crystal & symmetry & functional & remark & result \\
\hline
Sc4Y2AlGaN8 & Fmmm & PET-OMAD-S (machine-learned potential) & - & modulus of rigidity (Hill average) 123.2 GPa; modulus of elasticity (Hill average) 304.5 GPa; frequency of the highest optical mode at Γ in the computed cell 632.7 cm⁻¹; mixing enthalpy with respect to Pmmm Sc$_2$YGaN$_4$ and Pmmm Sc$_2$YAlN$_4$ -1.053 meV atom⁻¹; polycrystalline Poisson's ratio ν (Hill average) 0.236; longitudinal acoustic velocity (polycrystalline average) 8.324 km/s \\
Ge5C3 & P-43m & GGA-PBE & doubtful & modulus of rigidity (Hill average) 89.98 GPa; modulus of elasticity (Hill average) 217.5 GPa; elastic constant C$_{11}$ 216.8 GPa; elastic constant C$_{12}$ 78.09 GPa; elastic constant C$_{44}$ 107.1 GPa; polycrystalline Poisson's ratio ν (Hill average) 0.208 \\